First-principles data

PBEsol predicts that Zn3TeO6 (space group R3, #146) has a formation energy from the elements of -1.35 eV atom⁻¹.
PBEsol predicts that CoAg2Cu (space group P2/m, #10) (+0.8% biaxial strain in the (010) plane) (remark: doubtful) has a lattice strain perpendicular to the (010) planes of -0.652 %.